Simulation summary

Formula  System  Functional  Remark  Isotropic C-13 hyperfine coupling of the atom with the most spin at charge state 0 [MHz]
regular C-C bond with added H near the interface of SiO2 on the polar faces of 4H-SiC (model 4)  depth 1.1 Å in the 4H-SiC, SiO2 on Si-face (0001), interface 1  HSE06  one site in one model; the passivant doesn't stay bonded at the defect; the defect moves or rebonds away from this site; this method missed its lab check  98.1